Computed values

DFT-PBE predicts that GaSc₅N₆ in No. 12 has a separation of the closest pair of atoms of 2.214 Å.
DFT-PBEsol gives Co2AgCu in Cm a separation of the closest pair of atoms of 2.429 Å.
DFT-PBE predicts that Fe₆Mn in No. 12 has a separation of the closest pair of atoms of 2.448 Å.
DFT-PBE predicts that ZnWO4 in P2/c has a separation of the closest pair of atoms of 1.803 Å.